Relaxed structures from a DFT study of P on Al's site in GaAlSb2 (P-4m2)

They can include metastable forms and reference structures, such as a clean host or a free molecule. Learned potentials proposed many of the starting structures, and made any amorphous part.

A periodic cell (Al11Ga12PSb24), relaxed in DD-RSH-CAM:
48
Lattice="-4.3383 -8.6766 -6.1288 4.3383 -8.6766 6.1288 -8.6766 4.3383 6.1288" pbc="T T T"
Al -6.472 -6.501 -3.074
P -2.163 -6.501 -3.047
Sb -6.525 -8.668 -1.552
Sb -6.516 -4.33 -1.556
Sb -2.178 -13.032 -1.545
Sb -2.197 -8.735 -1.549
Sb -2.2 -4.259 -1.517
Ga -0.004 -13.014 0
Ga -4.363 -8.678 -0.005
Ga -0.026 -8.687 -0.009
Ga -8.697 -4.365 -0.021
Ga -4.368 -4.315 0.005
Ga -0.026 -4.306 0.011
Sb 0.037 -15.199 1.513
Sb -0.02 -10.855 1.544
Sb -4.357 -10.848 1.528
Sb -8.686 -6.518 1.529
Sb -4.343 -6.5 1.516
Sb -0.007 -6.501 1.509
Sb -8.684 -2.186 1.49
Sb -4.38 -2.154 1.548
Sb -0.012 -2.151 1.56
Al -6.511 -6.504 3.049
Al -2.17 -6.497 3.044
Al -6.521 -10.847 3.062
Al -2.192 -10.834 3.064
Al 2.152 -10.832 3.054
Al -10.851 -6.524 3.053
Al 2.161 -6.508 3.056
Al -6.553 -2.16 3.084
Al -2.195 -2.162 3.066
Sb -6.523 -13.03 4.563
Sb -6.523 -8.67 4.571
Sb -2.189 -8.66 4.575
Sb 2.163 -8.668 4.58
Sb -6.529 -4.345 4.582
Sb -2.181 -4.336 4.576
Sb -6.536 0.015 4.594
Ga -4.361 -8.668 6.112
Ga -0.014 -8.68 6.117
Ga -4.352 -4.346 6.119
Ga -0.012 -4.34 6.12
Ga -4.353 -0.008 6.121
Sb -4.35 -6.513 7.657
Sb 0.018 -6.513 7.652
Sb -4.346 -2.178 7.654
Al -2.165 -6.517 9.169
Ga -4.338 -4.359 12.238

A periodic cell (Al11Ga12PSb24, charge -1, net moment 1 μB), relaxed in DD-RSH-CAM with forces of up to 0.15 eV/Å left:
48
Lattice="-4.3383 -8.6766 -6.1288 4.3383 -8.6766 6.1288 -8.6766 4.3383 6.1288" pbc="T T T"
Sb -4.021 -6.515 -4.353
Al -6.399 -6.536 -3.167
Al -2.193 -10.798 -3.001
Sb -2.225 -8.52 -1.652
Sb -6.554 -4.404 -1.551
Sb -2.097 -4.364 -1.589
Sb -2.17 -13.017 -1.535
Sb -6.526 -8.664 -1.547
Ga -4.338 -8.758 -0.034
Ga -0.125 -8.736 -0.032
Ga -8.678 -8.643 -0.001
Ga -8.771 -4.398 -0.04
Ga -4.355 -4.448 -0.034
Ga 0.012 -4.248 0.038
Ga -0.066 -17.222 0.121
Ga -0.063 -13.17 0.113
Sb -8.661 -2.104 1.373
Sb -4.36 -10.905 1.546
Sb -0.031 -10.896 1.517
Sb -4.362 -6.59 1.525
Sb -0.008 -6.516 1.468
Sb -4.362 -2.254 1.528
Sb -8.717 -6.502 1.564
Sb -0.005 -2.102 1.579
Al -2.163 -6.513 3.029
Al -2.182 -10.891 3.076
Al -6.529 -10.846 3.077
Al -6.529 -6.484 3.063
Al 2.125 -6.519 3.065
Al -2.195 -2.169 3.07
Al -6.617 -2.134 3.088
P -9.351 -1.991 3.769
Sb -6.624 -13.019 4.597
Sb -6.615 -8.657 4.585
Sb -2.171 -8.688 4.563
Sb 2.159 -8.709 4.601
Sb -2.195 -4.354 4.58
Sb -6.574 -4.326 4.602
Sb -6.509 0.045 4.598
Ga -4.394 -8.567 6.026
Ga -0.018 -8.743 6.139
Ga -0.013 -4.383 6.116
Ga -4.375 -4.306 6.108
Sb -4.335 -6.479 7.641
Sb 0.018 -6.551 7.653
Sb -4.364 -2.148 7.66
Al -6.518 -6.512 9.144
Al -2.157 -6.49 9.181

A periodic cell (Al11Ga12PSb24, charge -2), relaxed in DD-RSH-CAM:
48
Lattice="-4.3383 -8.6766 -6.1288 4.3383 -8.6766 6.1288 -8.6766 4.3383 6.1288" pbc="T T T"
Ga -4.407 -8.555 -5.972
Sb -3.999 -6.501 -4.344
Al -6.378 -6.565 -3.143
Al -2.222 -10.749 -2.904
Sb -2.315 -8.405 -1.719
Sb -2.083 -4.349 -1.623
Sb -2.18 -13.024 -1.533
Sb -6.504 -8.686 -1.504
Sb -6.544 -4.427 -1.539
Ga -0.209 -8.688 -0.114
Ga -4.28 -8.913 -0.037
Ga -8.652 -8.595 0.032
Ga -4.325 -4.514 -0.035
Ga -8.783 -4.418 -0.043
Ga -0.068 -13.156 0.116
Sb -8.63 -2.105 1.313
Sb -0.015 -6.498 1.443
Sb -0.041 -10.848 1.479
Sb -4.37 -6.677 1.503
Sb -4.374 -2.304 1.529
Sb -4.396 -10.984 1.618
Sb -8.745 -6.48 1.622
Sb -0.004 -2.106 1.617
Al -2.172 -6.509 3.001
Al -6.569 -10.867 3.116
Al -2.171 -10.921 3.074
Al -6.517 -6.462 3.058
Al 2.109 -6.512 3.058
Al -2.212 -2.171 3.082
Al -6.628 -2.083 3.096
P -9.182 -1.79 3.686
Sb -2.154 -8.689 4.527
Sb -6.651 -13.052 4.61
Sb 2.163 -8.695 4.607
Sb -6.617 -8.641 4.581
Sb -2.201 -4.368 4.588
Sb -6.591 -4.297 4.597
Sb -6.467 0.068 4.626
Ga -4.37 -8.573 5.993
Ga -0.021 -8.789 6.138
Ga -0.016 -4.427 6.134
Ga -4.392 -4.305 6.11
Ga -8.658 0.121 6.153
Sb -4.343 -6.491 7.632
Sb 0.031 -6.6 7.665
Sb -4.372 -2.138 7.659
Al -6.533 -6.49 9.138
Al -2.162 -6.501 9.176

A periodic cell (Al11Ga12PSb24, charge -4), relaxed in DD-RSH-CAM with forces of up to 0.11 eV/Å left:
48
Lattice="-4.3383 -8.6766 -6.1288 4.3383 -8.6766 6.1288 -8.6766 4.3383 6.1288" pbc="T T T"
P -2.304 -8.369 -3.16
Al -6.369 -6.418 -3.175
Sb -2.194 -4.78 -1.881
Sb -2.153 -12.846 -1.697
Sb -6.403 -8.617 -1.632
Sb -6.492 -4.292 -1.541
Sb -2.173 -9.33 -0.882
Ga -4.179 -4.25 -0.155
Ga -4.269 -12.905 -0.061
Ga -8.595 -8.673 -0.113
Ga -0.105 -13.008 0.017
Ga -0.053 -17.206 0.132
Ga -8.642 -4.213 0.077
Ga -4.419 -8.566 0.195
Ga 0.069 -8.559 0.193
Sb -0.126 -2.234 1.342
Sb -8.635 -6.526 1.435
Sb 0.066 -6.301 1.517
Sb -4.371 -2.125 1.481
Sb -4.394 -10.828 1.637
Sb 0.099 -10.815 1.585
Sb -4.398 -6.303 1.584
Sb 0.295 -15.062 1.674
Sb -9.031 -2.158 1.732
Al -10.931 -6.329 2.77
Al -6.643 -2.143 2.91
Al -2.136 -6.411 3.004
Al -2.171 -2.143 3.003
Al -2.116 -10.795 3.052
Al -6.565 -6.488 3.118
Al 2.214 -11.02 3.188
Al -6.556 -10.856 3.17
Sb 2.225 -8.689 4.541
Sb -2.136 -8.578 4.519
Sb -6.488 -0.003 4.5
Sb -6.571 -4.255 4.583
Sb -2.183 -4.282 4.596
Sb -6.533 -13.03 4.68
Sb -6.504 -8.652 4.656
Ga -8.823 0.016 5.859
Ga 0.039 -8.611 6.072
Ga -4.386 -4.338 6.129
Ga -4.235 -8.793 6.193
Sb 0.055 -6.423 7.615
Sb -4.327 -2.143 7.638
Sb -4.346 -6.522 7.651
Al -2.142 -6.45 9.159
Al -6.484 -2.116 9.223

A periodic cell (Al11Ga12PSb24, charge -3, net moment 1 μB), relaxed in DD-RSH-CAM:
48
Lattice="-4.3383 -8.6766 -6.1288 4.3383 -8.6766 6.1288 -8.6766 4.3383 6.1288" pbc="T T T"
Ga -4.385 -8.608 -6.029
Al -6.413 -6.446 -3.103
Sb -2.219 -4.748 -1.883
Sb -2.108 -12.911 -1.62
Sb -6.479 -8.645 -1.589
Sb -6.498 -4.294 -1.521
Sb -2.195 -9.078 -1.069
Ga -4.188 -4.257 -0.142
Ga 0.014 -13.023 0.04
Ga -4.267 -12.942 -0.047
Ga -8.659 -8.634 -0.046
Ga 0.085 -8.571 0.128
Ga -8.644 -4.172 0.098
Ga -4.466 -8.616 0.17
Sb -0.128 -2.272 1.379
Sb -8.668 -6.469 1.494
Sb 0.055 -6.343 1.513
Sb -4.371 -2.138 1.491
Sb -4.378 -10.847 1.622
Sb 0.078 -10.815 1.553
Sb -4.384 -6.352 1.551
Sb 0.237 -15.177 1.706
Sb -8.971 -2.066 1.699
P -11 -3.981 2.731
Al -10.968 -6.374 2.864
Al -6.621 -2.114 2.926
Al -2.142 -6.428 3.002
Al -2.189 -2.157 3.017
Al -2.117 -10.815 3.055
Al -6.548 -6.482 3.108
Al 2.182 -6.474 3.102
Al 2.205 -11.001 3.161
Al -6.543 -10.847 3.162
Sb 2.21 -8.706 4.548
Sb -2.105 -8.593 4.51
Sb -6.511 0.013 4.527
Sb -6.448 -8.643 4.646
Sb -2.169 -4.298 4.598
Sb -6.528 -4.249 4.563
Sb -6.51 -13.014 4.681
Ga -8.842 -0.01 5.872
Ga 0.042 -8.627 6.092
Ga -4.363 -4.309 6.138
Ga -4.19 -8.723 6.175
Sb 0.053 -6.444 7.635
Sb -4.335 -6.489 7.657
Sb -4.331 -2.125 7.661
Al -2.142 -6.445 9.178

A periodic cell (Al11Ga12PSb24, charge -2, net moment 2 μB), relaxed in DD-RSH-CAM:
48
Lattice="-4.3383 -8.6766 -6.1288 4.3383 -8.6766 6.1288 -8.6766 4.3383 6.1288" pbc="T T T"
Ga -4.417 -8.562 -6.006
Sb -3.996 -6.535 -4.357
Al -6.369 -6.526 -3.166
Al -2.204 -10.794 -3.016
Sb -2.172 -8.506 -1.682
Sb -2.221 -4.491 -1.63
Sb -6.518 -4.4 -1.559
Sb -2.163 -13.004 -1.528
Sb -6.506 -8.639 -1.525
Ga -8.762 -4.455 -0.135
Ga -0.097 -8.753 -0.027
Ga -4.291 -8.679 -0.037
Ga -8.677 -8.646 0.013
Ga -4.343 -4.271 0.024
Ga -0.104 -4.26 -0.034
Ga -0.06 -13.164 0.136
Sb -8.482 -2.174 1.181
Sb -0.001 -6.506 1.448
Sb -4.359 -10.844 1.547
Sb -4.354 -6.498 1.51
Sb -0.022 -10.893 1.552
Sb -8.714 -6.494 1.561
Sb -0.033 -2.135 1.566
Sb -4.445 -2.16 1.665
Al -2.153 -6.488 3.011
Al -6.535 -10.856 3.077
Al -2.189 -10.874 3.089
Al 2.132 -10.905 3.127
Al -6.515 -6.493 3.051
Al 2.116 -6.516 3.072
Al -2.202 -2.143 3.093
Al -6.719 -2.157 3.205
P -9.237 -2.142 3.54
Sb -6.653 -13.047 4.57
Sb -6.641 -8.661 4.568
Sb -2.171 -8.651 4.558
Sb 2.139 -8.697 4.614
Sb -6.525 -4.381 4.642
Sb -2.183 -4.343 4.594
Sb -6.533 0.059 4.643
Ga -4.416 -8.572 6
Ga -0.005 -4.337 6.131
Ga -0.035 -8.718 6.176
Ga -4.347 -4.366 6.154
Sb -4.376 -6.533 7.692
Sb 0.031 -6.51 7.665
Sb -4.367 -2.168 7.663
Al -2.165 -6.522 9.172
